First-principles data

According to r2SCAN on r2SCAN+rVV10 geometries, one triplet O2 molecule in amorphous CaMgSi2O6 (at one cell's lowest site, centred 2.75 Å from the nearest atom of the undisturbed glass, closest contact O to Mg 2.72 Å) (remark: not checked against measurements; a learned potential made the glass; the search can miss sites where the gas takes an electron or reacts) has a solution energy (from the free gas, negative if bound) of -0.08 eV.

According to DFT-r2SCAN, diffusive transport of copper in the bulk of iridium (remark: this method missed its lab check) has an activation energy including any defect formation of 4.02 eV.

At the TASK level, near-interface Ge_Si in the SiO₂/Si₃N₄ system (d = 0.9 Å from interface 2 into a-SiO₂, first shell 1 N / 3 O) (remark: one site in one model; a metastable level in HSE06; the same calculation in HSE06 missed its lab check) shows a transition level above valence band of amorphous Si3N4 (0/-1) of 2.76 eV and a transition level above valence band of amorphous Si3N4 (-1/-2) of 2.80 eV.

According to r2SCAN+rVV10, the removal of one surface atom as SiBr2(g) on initially bare Si(100), with buckled dimers (p(2×2)), after adsorbing 5.1 HBr per nm² (1.18 nm² cell) (remark: not checked against measurements; a rebuilt layer, which a real surface needn't reach; an upper bound) has a removal energy (at the easiest site found, with any ligands taken from the surface) of 2.05 eV.